DFT results

cubic Zr₃Ge (space group Pm-3m, cubic) by vdW-DF-C09 (remark: doubtful: it includes the strain energy of another functional's geometry) => enthalpy of formation -0.43 eV per atom
trigonal LaSr (space group P-3m1, trigonal) by PET-OMAD-S (machine-learned potential) => enthalpy of formation 0.09 eV per atom
trigonal MgRbSbI₆ (space group P312, trigonal) by SCAN (remark: doubtful: it includes the strain energy of another functional's geometry) => enthalpy of formation -1.09 eV per atom
HfIrSi2 (space group Pmn21) by PET-OMat-S (machine-learned potential) => enthalpy of formation -0.66 eV per atom
hexagonal SnPd (space group P6₃/mmc, hexagonal) by rVV10 => enthalpy of formation -0.47 eV per atom
orthorhombic Al₂Ga₂As₃Sb (space group Cmm2, orthorhombic) by r2SCAN+D3(BJ) (remark: doubtful: it includes the strain energy of another functional's geometry) => enthalpy of formation -0.42 eV per atom
Rh3Zn2In (space group P4/mmm) by DFT (PBEsol) => enthalpy of formation -0.40 eV per atom
tetragonal AgSb₃ (space group P4/mmm, tetragonal) by HSE06 hybrid DFT (remark: doubtful: it relaxed to a cell whose proportions differ from the given one's by over 8%) => enthalpy of formation 0.23 eV per atom
tetragonal Ag₃Pt (space group P4/mmm, tetragonal) by PET-OMat-S (machine-learned potential) => enthalpy of formation -0.01 eV per atom
Sc4As3Se (space group Pm-3m) by SevenNet-l3i5 (machine-learned potential) => enthalpy of formation -1.47 eV per atom
tetragonal Co₄TiZr₃Si₄ (space group I4mm, tetragonal) by SCAN (remark: doubtful: it includes the strain energy of another functional's geometry) => enthalpy of formation -0.81 eV per atom
tetragonal Rh₂TaMg (space group P4/mmm, tetragonal) by DFT (PBEsol) => enthalpy of formation -0.53 eV per atom
tetragonal K₂SeI₄ (space group I4/mmm, tetragonal) by SevenNet-0 (machine-learned potential) => enthalpy of formation -0.99 eV per atom
PbSi9 (space group Imm2) by HSE06 hybrid DFT (remark: doubtful: it includes the strain energy of another functional's geometry) => enthalpy of formation 0.13 eV per atom
Mg5SeTe4 (space group I-4m2) by PBEsol+D3(BJ) => enthalpy of formation -0.82 eV per atom
monoclinic Pb₂CdI₆ (space group C2/m, monoclinic) by DFT-LDA => enthalpy of formation -0.91 eV per atom
Ti4TaIr3 (space group I4/mmm) by BLYP (remark: doubtful: it includes the strain energy of another functional's geometry) => enthalpy of formation -0.72 eV per atom
orthorhombic TiZr₂GeO₈ (space group Imm2, orthorhombic) by TM (remark: doubtful: it includes the strain energy of another functional's geometry) => enthalpy of formation -2.91 eV per atom
trigonal AgCo₂Ru (space group P3m1, trigonal) by LAK (remark: doubtful: it includes the strain energy of another functional's geometry) => enthalpy of formation 0.34 eV per atom
orthorhombic HfNa₂Rb₂Te₄ (space group C222, orthorhombic) by DFT (PBEsol) => enthalpy of formation -0.89 eV per atom
orthorhombic InRbSe (space group Cmcm, orthorhombic) by BEEF-vdW => enthalpy of formation -0.82 eV per atom
orthorhombic VTa₂Si₂Ge (space group Cmmm, orthorhombic) by DFT-LDA (remark: doubtful: it includes the strain energy of another functional's geometry) => enthalpy of formation -0.22 eV per atom
ScTaAl4 (space group F-43m) by DFT (PBEsol) => enthalpy of formation -0.34 eV per atom
trigonal Zn₂BeMgS₄ (space group P3m1, trigonal) by MS1 => enthalpy of formation -1.03 eV per atom
tetragonal ordered GaAs₀.₇₅Sb₀.₂₅ (space group P-4m2, tetragonal) by r2SCAN meta-GGA => enthalpy of formation -0.37 eV per atom
orthorhombic ScYLa₂ (space group Pmmm, orthorhombic) by r2SCAN+SOC => enthalpy of formation 0.04 eV per atom
TiSe3 (space group P21/m) by r2SCAN+rVV10 (remark: doubtful: it includes the strain energy of another functional's geometry) => enthalpy of formation -0.97 eV per atom
monoclinic AuLaTe₂ (space group C2/m, monoclinic) by r2SCAN+D4 (remark: doubtful: it includes the strain energy of another functional's geometry) => enthalpy of formation -1.08 eV per atom
orthorhombic Ga₃PdSr₂ (space group Pmm2, orthorhombic) by r2SCAN meta-GGA => enthalpy of formation -0.63 eV per atom
hexagonal NiMg₂Si (space group P6₃/mmc, hexagonal) by DFT (PBEsol) => enthalpy of formation -0.31 eV per atom
tetragonal RhPtHf₄ (space group P4/mmm, tetragonal) by PET-MAD-S 1.6 (machine-learned potential) => enthalpy of formation -0.71 eV per atom
β-V₂O₅ by rVV10 => enthalpy of formation -2.44 eV per atom; vs experiment: V2O5 (Pmmn): formation enthalpy -370.6 kcal/mol, or -2.296 eV/atom (298.15 K)